DFT results

r2SCAN+U, by a search for non-collinear orders run on FeRhO3 (R-3, No. 148) finished: net magnetic moment (non-collinear calculation) = 0.00 μB per formula unit
r2SCAN run on Li3Ni2N2 (Pmm2, No. 25) finished: ΔH_f = -0.33 eV per atom
r2SCAN+rVV10 run on LaSbTe3 (P21/m) finished: ΔH_f = -0.93 eV per atom
r2SCAN+rVV10 run on MgCoCuZn2As3 (P21/m) finished: ΔH_f = -0.21 eV per atom
r2SCAN+rVV10 run on Zn2GaSbN4 (Pna21) finished: magnetic moment per atom = 0.00 μ_B/atom
r2SCAN run on SrCaSi2F12 (R-3) finished: volume = 13.7 Å³/atom
r2SCAN+rVV10 run on SrGa2BiAs (R-3m) finished: ΔH_f = -0.55 eV per atom
r2SCAN run on Nb2Mn3Fe (P63/mmc, No. 194) finished: magnetic moment per atom = 0.00 μ_B/atom
r2SCAN+rVV10 run on Ga2RuOS2 (Cm, No. 8) finished: volume = 16.8 Å³/atom
r2SCAN run on ZrFeSn2 (Pmmn, No. 59) finished: crystal density = 7.89 g/cm^3, energy above the lowest-energy combination of other phases = 30 meV atom⁻¹, cohesive energy (E_coh) = 4.52 eV per atom, N(E_F) = 0.39 per eV per atom
r2SCAN run on LaOsO4 (P21/c) finished: volume = 13.2 Å³/atom
r2SCAN+U run on SrCoO2F (P21/c) finished: calculated minimum vertical gap between the valence and conduction bands = 2.96 eV
HSE06 with spin-orbit coupling run on BiCl (P-3m1) finished: HSE06 direct–fundamental gap difference including SOC = 0.27 eV, decrease in the HSE06 bandgap on including SOC = -0.91 eV, HSE06 band gap without SOC = 0.00 eV
r2SCAN run on XA-type V2FeAl finished: largest local moment = 1.91 μ_B, net magnetization = 0.67 T, unsigned degree of spin polarisation at E_F = 19 %
r2SCAN run on KMnMoO4F (C2/c, No. 15) (remark: not an altermagnet) finished: transport spin polarization for the optimal current direction = 0.00 %, maximum altermagnetic spin splitting = 0.00 eV, average AM spin splitting = 0.000 eV
PBEsol run on Pd2NiIn (Fm-3m), (211) surface, no spin finished: E_vac − E_F = 4.70 eV
HSE06 run on TlCaCd4O(OH)6F5 (Pm) finished: calculated band gap E_g = 3.34 eV
HSE06 run on Sr4Sb2O9 (P321) finished: calculated band gap E_g = 4.83 eV
r2SCAN run on Mn2IrPd2Cu (P4/mmm) finished: shear modulus G = 73 GPa, tensile modulus = 191 GPa
r2SCAN run on CuGaAlPN4 (I-4, No. 82) finished: volume = 10.2 Å³/atom
r2SCAN run on Sr3Ca3Al4Te2O18(10-12) surface (P321, No. 150) finished: surface energy per unit area = 1.40 J m⁻²
PBEsol run on Fe4N (I4/mmm, No. 139) finished: magnetic moment per atom = 1.58 μ_B/atom [measured: Fe4N (γ' perovskite-type, Pm-3m): saturation moment per atom = 1.74 μB (powder, 80 K, saturation magnetization)]
r2SCAN run on CrFeB8 (P21/c, No. 14), no spin finished: volume = 7.2 Å³/atom
r2SCAN+rVV10 run on Al2MoTe4 (Cmcm, No. 63) finished: volume = 33.7 Å³/atom